Computed values

4H-SiC (space group #186), Mg_Si–B_C complex, on the quasi-cubic site of C and the quasi-cubic site of Si, net spin 2 μB at charge +1 and 1 μB at charge 0, in a metastable form at charge 0; r2SCAN (remark: one charge is never the lowest (negative U); this method missed its lab check); (+/0) donor level above the valence band: 1.99 eV; (+/0) donor level below the conduction band: 0.62 eV
interstitial of N within the atomic layer of free-standing single-layer InSe; r2SCAN+rVV10 + SOC (remark: such values missed their lab check); (+/0) donor level above the valence band: 0.12 eV; (+/0) donor level below the conduction band: 1.93 eV; absolute (+1/0) transition level (vacuum level = 0): -6.12 eV; (0/-) acceptor level above the valence band: 0.99 eV; (0/-) acceptor level below the conduction band: 1.06 eV; absolute (0/-1) transition level (vacuum level = 0): -5.25 eV
zinc-blende SiGe (space group #216), point defect Cu_Si, an ordered alloy, net spin 0 μB at charge -1 and 1 μB at charge -2; HISS (remark: the spin is unsure; this method missed its lab check); (-/2-) double acceptor level above the valence band: 0.82 eV; (-/2-) double acceptor level below the conduction band: 0.53 eV
orthorhombic Si₂CN₄ (space group #41), point defect Feᵢ; HSE06 (remark: a lower state may be missing; less sure for a partly filled d or f shell; the host's gap may be too narrow; this method missed its lab check); (2+/+) double donor level above the valence band: 2.27 eV; (2+/+) double donor level below the conduction band: 3.51 eV; (+/0) donor level above the valence band: 3.34 eV; (+/0) donor level below the conduction band: 2.44 eV; (0/-) acceptor level above the valence band: 3.78 eV; (0/-) acceptor level below the conduction band: 2.00 eV